r2SCAN+rVV10 run on thiophene adsorbed on bare RuO2(110), 0.85 intact molecules per nm² (remark: the slab's magnetism is unchecked; the slab's magnetism is probably much exaggerated) finished: shortest adsorbate–surface S–Ru distance = 2.46 Å, shortest adsorbate–surface C–Ru distance = 2.28 Å, shortest adsorbate–surface C–O distance = 1.37 Å, maximum change in C–C bond length upon adsorption = 0.242 Å, largest Δr(S–C) upon adsorption = 0.229 Å, largest Δr(C–H) upon adsorption = 0.017 Å
RPBE//rev-vdW-DF2 run on the reaction SiH3N(CH3)2* → SiH2N(CH3)2* + H* on Si-terminated NbSi2(10-12) (remark: it probably has a faster way to split) finished: activation energy from the adsorbed reactant = 0.08 eV, transition-state energy relative to the gas-phase reactant = -0.47 eV
HSE06 hybrid DFT run on O-vacancy defect near the interface of an amorphous SiO2 film on amorphous InGaZnO4, 1.2 Å into the a-InGaZnO4 from interface 2 (remark: one site in one model; a metastable level; the glass itself may hold the carrier; this method missed its lab check) finished: defect level (+1/0) above E_V of a-InGaZnO4 = 1.78 eV
r2SCAN ΔSCF on r2SCAN+rVV10 geometries run on (0001)-oriented α-Al2O3 with its surface hydroxylated to 15.3 bridging OH per nm², O atom (in C2F3O2; bonded to C; accepting an H bond from O) of the adsorbed product of the step OH* + CF3COOH → O2CCF3* + H2O, at a coverage of 0.73/nm² (remark: not checked against measurements; the product may have lower forms; less sure, as electrons probably drifted into a level that the hole pulls down) finished: O 1s core-level shift (CLS) from the line of O bound to C in gas-phase CF3COOH = -3.11 eV, final-state contribution to the O 1s core-level shift relative to O bonded to C in gas-phase CF3COOH = -1.47 eV
LAK on r2SCAN geometries run on amorphous gallium-zinc oxide (2:1 Ga:Zn), O atom (bonded to 2 Ga and 1 Zn at 1.79 to 2.05 Å), quenched sample no. 2, free of defects (remark: such values missed their lab check; a learned potential made the glass) finished: ¹⁷O quadrupole coupling constant (C_Q) = 4.60 MHz
ωB97M-V without VV10//ωB97X-D3(BJ) run on gaseous SiCl3Br, name: bromotrichlorosilane finished: magnitude of the dipole moment = 0.12 D, rotationally averaged electronic polarisability in the static limit = 12.6 Å^3
r2SCAN meta-GGA run on orthorhombic titanium disilicide (Fddd), suspended (010)-oriented film, 0.62 nm in thickness,, with a the shortest axis and c the longest, 9 atomic layers, both faces Si-terminated and cut 0.72 Å above the next Ti layer, with 4.9 Cl atoms/nm² adsorbed in an ordered layer on the top face, 300 K, current along [100], by projection on atomic spheres finished: G_layer/G_total (ballistic, layer 6 from the top, Si) = 3.0 %, G_layer/G_total (ballistic, layer 7 from the top, Si) = 2.7 %, G_layer/G_total (ballistic, layer 8 from the top, Ti) = 33.3 %, G_layer/G_total (ballistic, layer 9 from the top, Si) = 4.4 %
HSE06 on r2SCAN geometries run on amorphous 5:1:3 indium-gallium-zinc oxide, In atom (bonded to 4 O and 1 H; to 6 O without the defect; 1.84 Å from the defect) at interstitial H (charge -1; as H on metal; nearest metals Zn at 1.7 Å, In at 1.8 Å, Zn at 2.6 Å, Zn at 3.1 Å and Ga at 3.2 Å) (remark: such values missed their lab check, which had only other elements; a learned potential made the glass; usually not the lowest form at this charge) finished: ¹¹⁵In quadrupolar coupling constant C_Q = 115 MHz
HSE06 on r2SCAN geometries run on InGaZnO4 quenched into the amorphous state at 270 K ps⁻¹, Zn atom (with a share of the trapped electrons; neighbours O at 1.98, 2.17 and 2.20 Å; nearest metal In at 2.58 Å; 1.57 Å from the defect) at an O vacancy holding one H (charge -1; as H on metal; the missing O was bonded to 1 In, 1 Ga and 1 Zn; nearest metals Zn at 1.6 Å, In at 2.0 Å, Ga at 2.5 Å, Zn at 3.1 Å and Zn at 3.5 Å) (remark: such values missed their lab check; a learned potential made the glass; it may ionize in a larger cell; metals trap two of the electrons, and in HSE06 such forms are almost never as stable as charge +1; includes a lasting rearrangement of the glass) finished: electric quadrupole interaction constant C_Q(⁶⁷Zn) = -26.9 MHz, η (EFG) = 0.50
ωB97M-V/SMD//B3LYP-D4 run on breaking of the silicon-silicon bond in Si(SiH3)F2-SiH3 (a molecular model of silicon) by H3PO4 under aqueous conditions, 3 added explicit waters, c(etchant) = 1 mol/L, along the associative path (remark: this method missed its lab check) finished: ΔE_el(separated reactants → reactant complex) = -43.4 kJ mol⁻¹, electronic energy ΔE of the addition intermediate referenced to the free reactants = -43.9 kJ mol⁻¹, electronic energy of the second transition state relative to the separated reactants (Si-Si breaks and 2 H transfers) = 36.6 kJ/mol, relative electronic energy of the product complex (separated reactants set to zero) = -143.3 kJ mol⁻¹
ωB97X-D3(BJ) run on gaseous BHI2, name: diiodoborane finished: R_B–H = 1.184 Å, B(center)–I(ligand) distance = 2.093 Å, H–B–I angle = 119 °, iodine–boron–iodine angle = 121 °
RPBE//rev-vdW-DF2 run on surface reaction CH2CO_ads → CH2_ads + CO_ads over Pt(111) (remark: not checked against measurements) finished: reaction energy E_rxn, non-interacting separate adsorbates = -0.35 eV
transition-state theory on ωB97M(2)//ωB97M-V with Lindemann falloff run on gas-phase reaction CH3CH(CH3)NCCH2 → CH3CHCH2 + CH2CNH (remark: the same calculation in ωB97M-V missed its lab check on main-group rates) finished: log10 of the first-order rate constant in s⁻¹ at 300 °C under 100 Pa of N2 = -11.5
r2SCAN meta-GGA run on amorphous indium-gallium oxide (1:2 In:Ga), O atom (of those within 4 Å) whose 1s level changes most at an O vacancy holding one H (charge +1) (remark: such values missed their lab check; a learned potential made the glass; some sites include a lasting rearrangement of the glass) finished: 6-site mean of the magnitude of C_Q = eQV_zz/h for O-17 = 5.45 MHz, minimum absolute nuclear quadrupole coupling constant C_Q of oxygen-17 among 6 sites = 3.27 MHz, largest absolute ¹⁷O quadrupole coupling constant C_Q among 6 sites = 6.72 MHz, 1σ spread in the magnitude of C_Q(¹⁷O) across 6 sites = 1.19 MHz
harmonic transition-state theory on RPBE//rev-vdW-DF2 run on reaction AlCpCl2* → AlCl2* + (Cp)* on Al-terminated γ-TiAl(110) finished: log10(k_f/s⁻¹) at 200 °C = 8.8, log10(k_f/s⁻¹) at 300 °C = 9.5, log10(k_f/s⁻¹) at 400 °C = 10.0, log10 of the site-normalized backward rate constant in s⁻¹ at unit coverages, 300 °C = 8.4, base-10 logarithm of the reactive sticking coefficient at 300 °C = -1.3
r2SCAN+rVV10//rev-vdW-DF2 run on atomic Ru adsorbed on Ru(0001) precovered with 1.9 C6H6 per nm², lateral cell area: 1.59 nm² (remark: the same calculation in rev-vdW-DF2 missed its lab check on clean surfaces) finished: formation energy relative to the Ru bulk phase = 1.61 eV